SrAu₄In (F-43m, No. 216); r²SCAN; compression modulus: 90 GPa